First-principles data

According to r2SCAN on HSE06 geometries, Sb on Si's site next to interstitial Si in diamond cubic Si (Fd-3m) (charge 0, spin 1/2, about Cs symmetry, nucleus: Si with 4 Si at 2.32 to 2.37 Å, 5.08 Å from the atom with the most spin, mean of 2 alike) has a net spin on the atom (in its Voronoi cell) of 0.031 electrons.